Q: What does HSE06 give for V_O plus 2 N replacing 2 neighboring O, near the a-Al2O3/a-InGaZn4O7 heterointerface (0.2 Å into the amorphous Al2O3 from interface 1) (remark: one site in one model; one charge is only metastable; the glass itself may hold the carrier; includes a wider rearrangement of the stack; this method missed its lab check)?
A: The trap energy ET − EV for the 0/-2 transition, with respect to the a-InGaZn4O7 valence band is 3.39 eV and the trap energy ET − EV for the -1/-2 transition, with respect to the a-InGaZn4O7 valence band is 3.29 eV.

Q: What does harmonic transition-state theory on optB88-vdW//rev-vdW-DF2 give for the surface reaction CH3C(O)O(ads) + O(ads) → CH2C(O)O(ads) + OH(ads) on Ru(0001) (remark: the same calculation in rev-vdW-DF2 missed its lab check on barriers; the barrier may be too low, as DFT didn't follow the whole path)?
A: The log10 k_fwd (s⁻¹ per site, unit coverages) at 200 °C is -7.0, the log10 k_fwd (s⁻¹ per site, unit coverages) at 300 °C is -3.6, the log10 k_fwd (s⁻¹ per site, unit coverages) at 400 °C is -1.2 and the 300 °C reverse rate constant per site at unit coverages, log10(k/s⁻¹) is 4.6.

Q: What does CCSD(T)//ωB97X-D3(BJ) give for the gas-phase dissociative electron attachment e⁻ + GeH2(CO) → GeH(CO)⁻ + H (remark: not checked against measurements)?
A: The thermodynamic threshold energy at 0 K is 1.36 eV.

Q: What does transition-state theory on rev-vdW-DF2//r2SCAN+rVV10 give for the reaction N-H* + HfCp(NMe2)3 → N-Hf(C5H5)(NMe2)2* + HNMe2 (HfCp(NMe2)3 = (cyclopentadienyl)tris(dimethylamido)hafnium) at a full inhibitor layer of CF3COOH (bound by CF3COOH + NH2* → C2O2F3* + NH3; 3.4 per nm²) on amorphous Si3N4 surface with 4.3 NH2 nm⁻² and 4.3 NH nm⁻² (1.16 nm² cell, gas at 10 Pa) (remark: not checked against measurements; from a constrained structure, not a true saddle; its edge-sharing tetrahedra may be unusually reactive; one patch of a glass that a learned potential made; the slab has a lower form; with estimated vibrations)?
A: The log10 of the site-normalized net reaction rate in s⁻¹ at 150 °C, with competing channels neglected is -30.4, the log10 of the site-normalized net reaction rate in s⁻¹ at 250 °C, with competing channels neglected is -25.5 and the log10 of the site-normalized net reaction rate in s⁻¹ at 350 °C, with competing channels neglected is -22.0.

Task: estimate the rev-vdW-DF2 result for an ordered monolayer of the sulfonic acid C4H10O3S (R-SO3H → RSO3* + H*, R = butyl, H* on a surface anion) on (-111) face of bare monoclinic HfO2 (4.58 molecules per nm², 2 per cell).
Answer: number of gauche defects in the tails 0 per cell, mean number of surface anchoring bonds 1.5 per molecule and mean O_ads–Hf_surf bond length 2.18 Å

Task: estimate the PBEsol result for polar Pca2₁ Hf0.5Zr0.5O2 containing Bi on 12.5% of cation sites together with compensating O-site vacancies on 3.12% of O sites (stress-free, one quasi-random Hf14Zr14Bi4O62 cell, single domain, axis 1 the long one and 3 along the polarization as counted from fluorite) (remark: not checked against measurements).
Answer: elastic constant C11 283 GPa, elastic constant C22 308 GPa, elastic constant C33 310 GPa, elastic constant C23 107 GPa, elastic constant C13 91 GPa and elastic constant C12 115 GPa

Q: What does PBE0-D3(BJ)//ωB97X-D3(BJ) give for the gas-phase dissociation SiMe3(Me-amd) → SiMe3 + Me-amd (Me-amd: N,N'-dimethylacetamidinato) (remark: not checked against measurements)?
A: The bond dissociation energy at 0 K is 3.88 eV.

Task: estimate the rev-vdW-DF2//r2SCAN+rVV10 result for the reaction Si2H6(g) → Si2H5* + H* (dissociative adsorption) at the two atoms of one dimer (bare Ge and bare Ge) on Si(001)-(2×1):H surface, apart from the reacting sites (2.36 nm² cell) (remark: r2SCAN+rVV10 missed its lab check on barriers).
Answer: activation energy from the adsorbed state 0.49 eV, transition state energy with respect to the isolated reactants 0.11 eV, reverse barrier 1.69 eV and energetic span of the reaction path (largest rise from any state to a later one) 0.49 eV

Task: estimate the RPBE//rev-vdW-DF2 result for the reaction CH2CHC(O)CHCHC* + O* → CH2CHC(O)CHCC* + OH* on Rh(211).
Answer: energy barrier measured from the isolated adsorbed reactants 1.44 eV

Q: What does r²SCAN give for DB_N + H (N back-bonded to 2 Ga and 1 Al) near the Al2O3/Al0.25Ga0.75N(0001) interface (1.3 Å into the Al0.25Ga0.75N from interface 2, the N face, (000-1), of Al0.25Ga0.75N against Al2O3) (remark: one site in one model; a lower structure may be missing; not checked against measurements)?
A: The energy of reaction for passivation, with the atomic chemical potential fixed by H2 molecules and EF at the centre of the Al0.25Ga0.75N band gap (negative if energy is released) is -2.02 eV.

Task: estimate the harmonic transition-state theory on r2SCAN+rVV10//rev-vdW-DF2 result for the reaction CH2C(CH2)NH2* → CH2C(CH2)NH* + H* on Cu(111) (remark: the same calculation in rev-vdW-DF2 missed its lab check on barriers).
Answer: log10(k1/s⁻¹), forward step, T = 200 °C -0.3, log10(k1/s⁻¹), forward step, T = 300 °C 2.1, log10(k1/s⁻¹), forward step, T = 400 °C 3.8 and 300 °C reverse rate constant per site at unit coverages, log10(k/s⁻¹) 4.9

Q: What does r2SCAN+rVV10 give for monolayer GaSe-type AlS on a polar monolayer of CuInP2S6 (√3×√3 on 1×1 cells, rotated by 30°, the polar layer strained to fit, the polar layer's dipole away from GaSe-type AlS, which lies on its side without the Cu) (remark: not checked against measurements)?
A: The interlayer binding energy Eb is 14.75 meV Å⁻², the vertical distance between the nearest atomic planes of adjacent layers is 3.250 Å, the voltage of the top-side vacuum with respect to the bottom-side vacuum is -0.475 V and the electron transfer from the polar layer to GaSe-type AlS is -0.17 ×10¹² cm⁻².